When V5Rh6Si [Immm] is calculated with r2SCAN, the 3d orbital population per V atom (occupied states) is 3.8, the mean energy of the filled vanadium 3d states measured from the Fermi level is -2.20 eV, the 4d orbital population per Rh atom (occupied states) is 8.3, the mean energy of the filled rhodium 4d states measured from the Fermi level is -3.48 eV, the 3p orbital population per Si atom (occupied states) is 2.9 and the mean energy of the filled silicon 3p states measured from the Fermi level is -4.78 eV.